{"compound": "wurtzite GaN", "system": "Sn–H defect pair (Sn_Ga–H_i), charge +1, spin 1/2, about Cs symmetry, nucleus: N with 3 Ga at 1.95 to 1.96 Å and 1 Sn at 2.07 Å, 2.07 Å from the atom with the most spin, mean of 2 alike", "method": "HSE06", "remark": "this charge is never the stable one", "principal component of A(¹⁴N) with the smallest absolute value [MHz]": 22.4, "principal component of A(¹⁴N) with the second-largest magnitude [MHz]": 22.4, "largest-magnitude principal value of the ¹⁴N hyperfine tensor [MHz]": 37.7, "core-polarization contribution to the ¹⁴N isotropic hyperfine coupling constant [MHz]": -4.66}
{"compound": "corundum (Al2O3)", "system": "Cl–N defect pair (Cl_O–N_O), charge +1, spin 1/2, about C1 symmetry, nucleus: N with 4 Al at 1.91 to 2.02 Å, part of the defect and with the most spin", "method": "HSE06", "principal component of A(¹⁴N) with the smallest absolute value [MHz]": -16.2, "principal component of A(¹⁴N) with the second-largest magnitude [MHz]": -16.4, "largest-magnitude principal value of the ¹⁴N hyperfine tensor [MHz]": 99.7, "core-polarization contribution to the ¹⁴N isotropic hyperfine coupling constant [MHz]": -38.0}
{"compound": "hexagonal La2O3", "system": "Al–N defect pair (Al_La–N_O), charge +2, spin 1/2, on the O site with 4 La at a mean 2.39 Å, about C1 symmetry, nucleus: N with 1 O at 1.37 Å, 1 Al at 1.94 Å and 2 La at 2.65 to 2.88 Å, part of the defect and with the most spin", "method": "HSE06", "principal component of A(¹⁴N) with the smallest absolute value [MHz]": -6.05, "principal component of A(¹⁴N) with the second-largest magnitude [MHz]": -8.49, "largest-magnitude principal value of the ¹⁴N hyperfine tensor [MHz]": 95.3, "core-polarization contribution to the ¹⁴N isotropic hyperfine coupling constant [MHz]": -33.9}
{"compound": "beta-Si3N4", "space_group": "P63/m", "system": "Os on Si's site, charge +1, spin 1/2, about Cs symmetry, nucleus: N with 2 Si at 1.75 Å and 1 Os at 1.96 Å, 1.96 Å from the atom with the most spin", "method": "HSE06", "principal component of A(¹⁴N) with the smallest absolute value [MHz]": -1.83, "principal component of A(¹⁴N) with the second-largest magnitude [MHz]": -5.25, "largest-magnitude principal value of the ¹⁴N hyperfine tensor [MHz]": -6.56, "core-polarization contribution to the ¹⁴N isotropic hyperfine coupling constant [MHz]": -0.38}
{"compound": "wurtzite AlN", "space_group": "P63mc", "system": "Sr on Al's site, charge 0, spin 1/2, about Cs symmetry, nucleus: N with 3 Al at 1.90 to 1.93 Å and 1 Sr at 2.28 Å, with the most spin", "method": "HSE06", "principal component of A(¹⁴N) with the smallest absolute value [MHz]": -10.8, "principal component of A(¹⁴N) with the second-largest magnitude [MHz]": -10.9, "largest-magnitude principal value of the ¹⁴N hyperfine tensor [MHz]": 97.8, "core-polarization contribution to the ¹⁴N isotropic hyperfine coupling constant [MHz]": -36.2}
{"compound": "Si2N2O", "space_group": "Cmc21", "system": "C on N's site next to P on Si's site, charge -1, spin 1/2, about C1 symmetry, nucleus: N with 2 Si at 1.72 to 1.73 Å and 1 P at 1.74 Å, 1.74 Å from the atom with the most spin", "method": "HSE06", "remark": "this charge is never the stable one", "principal component of A(¹⁴N) with the smallest absolute value [MHz]": 22.5, "principal component of A(¹⁴N) with the second-largest magnitude [MHz]": 22.6, "largest-magnitude principal value of the ¹⁴N hyperfine tensor [MHz]": 27.3, "core-polarization contribution to the ¹⁴N isotropic hyperfine coupling constant [MHz]": -0.84}
{"compound": "cubic BN", "system": "Ni substitutional on B (Ni_B), charge +1, spin 1, about Cs symmetry, nucleus: N with 3 B at 1.53 to 1.55 Å and 1 Ni at 1.77 Å, 1.77 Å from the atom with the most spin", "method": "HSE06", "principal component of A(¹⁴N) with the smallest absolute value [MHz]": 1.09, "principal component of A(¹⁴N) with the second-largest magnitude [MHz]": 3.24, "largest-magnitude principal value of the ¹⁴N hyperfine tensor [MHz]": 23.8, "core-polarization contribution to the ¹⁴N isotropic hyperfine coupling constant [MHz]": -7.30}
{"compound": "HfO4Si", "space_group": "I41/amd", "system": "N–N defect pair (N_O–N_O), charge +1, spin 1/2, about C1 symmetry, nucleus: N with 1 N at 1.37 Å, 1 Si at 1.78 Å and 1 Hf at 2.14 Å, part of the defect and with the most spin", "method": "HSE06", "remark": "a lower, rearranged state exists", "principal component of A(¹⁴N) with the smallest absolute value [MHz]": -2.45, "principal component of A(¹⁴N) with the second-largest magnitude [MHz]": -3.39, "largest-magnitude principal value of the ¹⁴N hyperfine tensor [MHz]": 90.8, "core-polarization contribution to the ¹⁴N isotropic hyperfine coupling constant [MHz]": -30.9}